At the r²SCAN on r²SCAN+rVV10 geometries level, a surface Ti atom (bonded to 5 O, and to N of the adsorbate; 1.5 Å below the adsorbate-free surface's top heavy atom) beside intact adsorbed imidazole on hydroxylated anatase TiO2(001), with 4.7 terminal OH per nm² (coverage 0.78 per nm²) (remark: the real surface's full reconstruction is left out) shows a Bader atomic charge q(Ti) in the electronic ground state of 2.33 e and a Bader charge on core-ionised Ti, counting the hole's positive charge of 2.12 e.